Simulation summary

| compound | symmetry | case | observed | functional | remark | VBM depth below vacuum [eV] |
|---|---|---|---|---|---|---|
| alpha-lithium aluminate | - | (11$\bar{2}$0) facet, 7.0 Å film | - | rSCAN | - | 5.98 |
| GaAl4P5 | R3m | (11-20) surface, 5.8 Å film | - | SCAN | - | 5.80 |
| Al$_{6}$C$_{3}$SeS$_{2}$ | P31m | (10$\bar{1}$0) facet, 15.5 Å film | - | HSEsol | - | 5.21 |
| hexagonal germanium dioxide | - | (0001) facet, 5.7 Å film | - | HSE | - | 9.31 |
| ordered PbS$_{0.5}$Se$_{0.5}$ | R$\bar{3}$m | (11$\bar{2}$0) facet, 8.6 Å film | - | HSE06@PBE | - | 5.14 |
| fluorite cadmium fluoride | Fm$\bar{3}$m | (110) facet, 7.7 Å film | CdF2 (Fm-3m): ionisation energy 11.7 eV (photoemission threshold, Ar-sputtered and annealed surface, UPS) | GGA-PBE | - | 7.45 |
| LaSO | Cmce | (110) facet, 8.0 Å film | - | HSE06+D3(BJ) | - | 4.31 |
| monoclinic sodium hydroxide | - | (010) facet, 5.1 Å film | - | PBE+D3(BJ) | - | 4.24 |
| Sc2AlN3 | P-3m1 | (10-10) surface, 5.4 Å film | - | GGA-PBE | - | 4.95 |
| Si$_{2}$CGe | P3m1 | (11$\bar{2}$0) facet, 6.8 Å film | - | DFT-LDA | - | 4.65 |
| CsCl-type cesium bromide | Pm$\bar{3}$m | (110) facet, 6.0 Å film | CsBr (Pm-3m): ionisation energy 7.29 eV (photoelectric threshold) | GGA-PBE | - | 5.25 |
| Sc$_{2}$InAl$_{2}$N$_{5}$ | C2/m | (100) facet, 13.2 Å film | - | DFT-LDA | - | 4.26 |
| AlBNAs | Cm | (010) facet, 6.6 Å film | - | GGA-PBEsol | doubtful: the cells may differ in a second way, such as a distortion that only some of them made, so their differences needn't come from the stated change | 5.01 |
| InB$_{2}$N$_{3}$ | - | freestanding sheet | - | PBE+D3(BJ) | - | 5.28 |
| wurtzite lithium chloride | - | (10$\bar{1}$0) facet, 13.6 Å film | - | r²SCAN | - | 7.83 |
| layered hexagonal aluminum nitride | - | (11$\bar{2}$0) facet, 6.6 Å film | AlN (P63mc): ionisation energy 9.5 eV (air-exposed epitaxial film, unchanged after sputter and anneal, synchrotron ARUPS) | HSE | - | 5.62 |